AuInSn (001) in C2/m, monoclinic, 11.6 Å film by DFT-PBE => electron work function 4.05 eV
L10 MnGa in P4/mmm, tetragonal, Mo-on-Mn substitution, under +1.5% of biaxial strain in the (001) plane, 12.5% Mo by DFT-PBEsol => a 2.727 Å, cell length c 3.607 Å, ⟨d⟩ from the doped site to its 12 NNs 2.695 Å, relative change in volume per atom 2.765 %
Mg₂Zn₄S₃Te₃ in Cm, monoclinic by DFT-PBEsol => hole effective mass mh* harmonically averaged over directions 0.321 m0, G_VRH 20.95 GPa, modulus of elasticity (Hill average) 55.59 GPa, Γ-point frequency of the computational cell's topmost phonon branch 353.1 cm-1, mixing energy relative to Mg₂STe and Zn₂STe in the P3m1 structure 6.857 meV/atom, VRH Poisson's ratio 0.327
Pd₆ZnHg in P-6m2, hexagonal by PET-OMAD-S (machine-learned potential) => volume 15.0 A^3/atom
ZrMoS₄ in Pmma, orthorhombic by GFN1-xTB (tight binding) (remark: doubtful: it relaxed to a cell whose proportions differ from the given one's by over 8%) => near-Fermi-level density of states (DOS, window half-width ≈ 0.4 eV) 0.590 states/eV per atom
PtPdSi2 in Pmn21, (010) surface, 5.6 Å film by DFT-PBE => electron work function 4.94 eV
In4P3As in Amm2, neutral In vacancy (next to 1 As and 3 P), 32-atom cell by DFT-PBEsol (remark: doubtful) => total spin moment ms of the cell 0.214 Bohr magnetons, maximum site-projected spin moment 0.049 Bohr magnetons
InAlGa₂As₄ in P-42m, tetragonal by DFT (r2SCAN) => volume 24.1 A^3/atom